Computed values

We ran rigid-ion Morse (force field) on SnSiO4 (F-43m, cubic) and found that its V/N is 22.5 A^3/atom. We ran PET-MAD-S 1.6 (machine-learned potential) on Sn7C3Ge4 (R3m, rhombohedral) and found that its E_f is 0.55 eV/atom.